DFT results

Compound; Symmetry; Case; Theory; Remark; Result
Pd2MnGa; Fm-3m; -; PBEsol; -; "density of states within about 0.2 eV of the Fermi level 0.487 states/eV per atom; mean Fermi velocity 6.281 10⁵ m/s; spin polarisation near the Fermi level -19.79 %; largest spin moment on one atom 3.634 μB"
AuAg₂Sn₄; C2/m; -; PET-OMat-S (machine-learned potential); -; volume 24.2 Å³ per atom
Ti₆Ge₂Pt; P6̄2m; -; HISS+SOC; -; calculated band gap 0.00 eV
InCrGaF₆; C2; -; HISS; -; "shear modulus (Hill average) 11.75 GPa; Young's modulus (Hill average) 31.18 GPa; largest spin moment on one atom 3.382 μB; Poisson's ratio (Hill average) 0.327; longitudinal speed of sound in a polycrystal 3.471 km/s; transverse speed of sound in a polycrystal 1.761 km/s"
K₃FeO₄ (potassium ferrate(V)); I4/mmm; -; PBEsol; doubtful; mean electron mass 2.74 electron masses
CoPtBr₆; C2/m; magnetic moments reversed on every other (110) plane; LDA; -; net moment 0.00 μB per atom
Sb5BP6; C2/m; -; TM; -; density of states within about 0.4 eV of the Fermi level 0.224 states/eV per atom
AlNbO4; Cmcm; -; GW (G0W0@r2SCAN); -; calculated smallest direct gap 5.880 eV
V₂Pt₃Zn; P4/mmm; -; PBEsol; -; density of states within about 0.2 eV of the Fermi level 0.590 states/eV per atom
Ta₄GaGeC₂; P6̄m2; -; MACE-MPA-0 (machine-learned potential); -; bulk modulus 211 GPa
TaW7; P4/mmm; -1% biaxial strain in the (100) plane; N12; -; volume 15.8 Å³ per atom
Hf3Nb4N7; R-3m; at 6 GPa; PBEsol; -; density of states within about 0.4 eV of the Fermi level 0.381 states/eV per atom
Zr2MnIr2RhAl2; P-4m2; -; HSE03; -; calculated band gap 0.00 eV
Sc₄CoCu₃; P4/mmm; -; r2SCAN; -; "elastic constant C13 68.97 GPa; elastic constant C33 149.3 GPa; elastic constant C44 50.19 GPa; largest spin moment on one atom 1.313 μB; Poisson's ratio (Hill average) 0.287; longitudinal speed of sound in a polycrystal 5.463 km/s"
C54 titanium digermanide; Fddd; -0.5% (010) biaxial strain; LDA; -; density of states within about 0.2 eV of the Fermi level 0.363 states/eV per atom
MnIr2; Cmcm; -; SevenNet-0 (machine-learned potential); not the ground state; volume 13.7 Å³ per atom